First-principles data

formula, system, method, highest filled level relative to the vacuum (on the atom's side) [eV], lowest empty level relative to the vacuum (on the atom's side) [eV]
single Ir atom on free-standing monolayer 1H-MoSe2 with a single Mo vacancy, "relaxed adsorbed position, 80 atoms per periodic cell of the sheet", r2SCAN+rVV10, -5.04, -4.64
"isolated zirconium atom on a free-standing hexagonal BN monolayer with a quadruple vacancy, formed by removing one N atom and the three atoms bonded to it", "relaxed adsorbed position, 68 atoms per periodic cell of the sheet", r2SCAN+rVV10, -5.84, -5.32
one Mo atom on free-standing pristine monolayer 1T-PtS2, "where it lands, in a periodic sheet of 48 atoms", r2SCAN+rVV10, -5.15, -4.73
single Pt atom on freestanding 1H-phase WSe2 monolayer with two Se vacancies on opposite faces at nearest sites, "relaxed adsorbed position, 79 atoms per periodic cell of the sheet", r2SCAN+rVV10, -5.27, -3.93